amorphous In-Ga-Zn-O (In:Ga:Zn = 1:3:2), Zn atom (with a share of the trapped electrons; neighbours O at 1.94 and 1.98 Å; nearest metal Zn at 2.43 Å; 3.74 Å from the defect) at an O vacancy holding one H (charge -1; as H on metal; the missing O was bonded to 2 Ga and 2 Zn; nearest metals Ga at 1.8 Å, Zn at 2.2 Å, Ga at 2.4 Å, Zn at 3.3 Å and Ga at 3.6 Å) | r²SCAN ΔSCF (remark: not checked against measurements; a learned potential made the glass; metals trap two of the electrons, and in HSE06 such forms are almost never as stable as charge +1; without the cell's charged background, about 0.2 eV higher per unit of positive charge) | Zn 2p core-level shift (CLS) from the mean Zn binding energy in the pristine film 0.41 eV
amorphous In-Zn-O with In:Zn = 1:3, Zn atom (neighbours O at 1.98, 2.00 and 2.03 Å; H at 1.59 Å; nearest metal Zn at 2.92 Å; 1.59 Å from the defect) at an O vacancy holding one H (charge -1; as H on metal; the missing O was bonded to 1 In and 3 Zn; nearest metals In at 1.7 Å, Zn at 1.9 Å, Zn at 2.0 Å, Zn at 2.2 Å and Zn at 3.1 Å) | LAK ΔSCF on r²SCAN geometries (remark: not checked against measurements; a learned potential made the glass; it may ionize in a larger cell; metals trap two of the electrons, and in HSE06 such forms are almost never as stable as charge +1; without the cell's charged background, about 0.2 eV higher per unit of positive charge) | Zn 2p core-level shift (CLS) from the mean Zn binding energy in the pristine film 0.16 eV
amorphous In-Zn-O with In:Zn = 2:1, Zn atom (neighbours O at 1.97, 1.97, 1.99 and 2.04 Å; nearest metal In at 2.93 Å), pristine, quenched model 8 | LAK ΔSCF on r²SCAN geometries (remark: not checked against measurements; a learned potential made the glass) | Zn 2p core-level shift (CLS) from the mean Zn binding energy in the pristine film 0.27 eV
amorphous In-Ga-Zn-O (In:Ga:Zn = 3:1:1), nearest metal to an H on metal at an O vacancy holding one H (charge -1; with two electrons trapped on metals) | r²SCAN ΔSCF (remark: not checked against measurements; a learned potential made the glass; without the cell's charged background, about 0.2 eV higher per unit of positive charge; most sites may ionize in a larger cell; some sites aren't minima in HSE06; some sites include a lasting rearrangement of the glass; most sites are probably less stable than at charge +1) | ΔEB(Zn 2p) relative to the Zn average in the defect-free film (mean of 14 sites where the atom is Zn) 0.02 eV | Zn 2p CLS (min. of 14 Zn sites, site BE minus average Zn BE in the defect-free film) -0.33 eV | Zn 2p core-level shift (CLS) from the mean Zn 2p BE of the defect-free film, maximum across the 14 sites that are Zn 0.86 eV | Zn 2p core-level binding energy shift relative to the Zn average in the defect-free film, averaged over the 9 sites bonded to 3 O and 1 H 0.03 eV | Zn 2p core-level binding energy shift relative to the Zn average in the defect-free film, averaged over the 4 sites bonded to 4 O and 1 H 0.00 eV
amorphous In-Ga-Zn-O (In:Ga:Zn = 2:1:3), Zn atom (neighbours O at 1.94, 2.01 and 2.03 Å; H at 1.55 Å; nearest metal In at 2.91 Å; 1.55 Å from the defect) at interstitial H (charge -1; as H on metal; nearest metals Zn at 1.5 Å, Zn at 1.8 Å, Zn at 1.9 Å, Zn at 2.9 Å and Zn at 3.4 Å) | LAK ΔSCF on r²SCAN geometries (remark: not checked against measurements; a learned potential made the glass; usually not the lowest form at this charge; includes a lasting rearrangement of the glass; without the cell's charged background, about 0.2 eV higher per unit of positive charge) | Zn 2p core-level shift (CLS) from the mean Zn binding energy in the pristine film -0.04 eV
amorphous Ga-Zn oxide (Ga:Zn = 1:1), Zn atom (neighbours O at 1.96, 2.00 and 2.02 Å; H at 1.65 Å; nearest metal Zn at 2.93 Å; 1.65 Å from the defect) at interstitial H (charge -1; as H on metal; nearest metals Zn at 1.7 Å, Zn at 1.7 Å, Zn at 3.2 Å, Ga at 3.3 Å and Ga at 3.3 Å) | LAK ΔSCF on r²SCAN geometries (remark: not checked against measurements; a learned potential made the glass; usually not the lowest form at this charge; without the cell's charged background, about 0.2 eV higher per unit of positive charge) | Zn 2p core-level shift (CLS) from the mean Zn binding energy in the pristine film 0.09 eV
amorphous In-Ga-Zn-O (In:Ga:Zn = 5:1:6), Zn atom (with a share of the trapped electrons; neighbours O at 1.97, 1.98 and 2.06 Å; nearest metal In at 2.60 Å; 1.74 Å from the defect) at an O vacancy (charge 0; the missing O was bonded to 1 In and 2 Zn; nearest metals In at 1.3 Å, Zn at 1.7 Å, Zn at 2.7 Å, Zn at 2.8 Å and Zn at 3.2 Å) | HSE06 ΔSCF on r²SCAN geometries (remark: not checked against measurements; a learned potential made the glass; includes a lasting rearrangement of the glass) | Zn 2p core-level shift (CLS) from the mean Zn binding energy in the pristine film 0.12 eV
amorphous In-Zn-O with In:Zn = 1:1, Zn atom (neighbours O at 1.97, 2.04 and 2.04 Å; H at 1.58 Å; nearest metal Zn at 2.76 Å; 1.58 Å from the defect) at an O vacancy holding one H (charge -1; as H on metal; the missing O was bonded to 1 In and 2 Zn; nearest metals Zn at 1.8 Å, In at 2.4 Å, Zn at 2.4 Å, In at 3.4 Å and Zn at 3.7 Å) | LAK ΔSCF on r²SCAN geometries (remark: not checked against measurements; a learned potential made the glass; it may ionize in a larger cell; metals trap two of the electrons, and in HSE06 such forms are almost never as stable as charge +1; without the cell's charged background, about 0.2 eV higher per unit of positive charge) | Zn 2p core-level shift (CLS) from the mean Zn binding energy in the pristine film 0.18 eV
amorphous Ga-Zn-O with Ga:Zn = 5:1, Zn atom (neighbours O at 1.89, 1.96, 2.00 and 2.08 Å; nearest metal Ga at 2.83 Å), pristine, quenched model 8 | LAK ΔSCF on r²SCAN geometries (remark: not checked against measurements; a learned potential made the glass) | Zn 2p core-level shift (CLS) from the mean Zn binding energy in the pristine film 0.34 eV
amorphous In-Zn-O with In:Zn = 1:5, Zn atom (neighbours O at 1.90, 1.99 and 2.10 Å; H at 1.61 Å; nearest metal Zn at 2.63 Å; 1.61 Å from the defect) at an O vacancy holding one H (charge +1; as H on metal; the missing O was bonded to 1 In and 3 Zn; nearest metals Zn at 2.1 Å, Zn at 2.2 Å, Zn at 2.4 Å, In at 2.4 Å and Zn at 3.1 Å) | r²SCAN ΔSCF (remark: not checked against measurements; a learned potential made the glass; without the cell's charged background, about 0.2 eV higher per unit of positive charge) | Zn 2p core-level shift (CLS) from the mean Zn binding energy in the pristine film 0.29 eV
amorphous In-Ga-Zn-O (In:Ga:Zn = 1:1:4), Zn atom (neighbours O at 1.88, 2.08 and 2.11 Å; H at 1.63 Å; nearest metal Ga at 2.66 Å; 1.35 Å from the defect) at an O vacancy holding one H (charge -1; as H on metal; the missing O was bonded to 2 Ga and 2 Zn; nearest metals Zn at 1.3 Å, Ga at 1.9 Å, Ga at 2.4 Å, Zn at 2.5 Å and Zn at 2.9 Å) | r²SCAN ΔSCF (remark: not checked against measurements; a learned potential made the glass; metals trap two of the electrons, and in HSE06 such forms are almost never as stable as charge +1; without the cell's charged background, about 0.2 eV higher per unit of positive charge) | Zn 2p core-level shift (CLS) from the mean Zn binding energy in the pristine film 0.48 eV
alpha-alumina, germanium–zinc defect pair (GeAl–ZnAl), charge 0, atom: Zn with 6 O at 1.91 to 2.26 Å, part of the defect | HSE06 ΔSCF on r²SCAN geometries (remark: such values missed their lab check, which had only other elements) | Zn 2p core-level shift with respect to Zn_Al in the -1 charge state 0.63 eV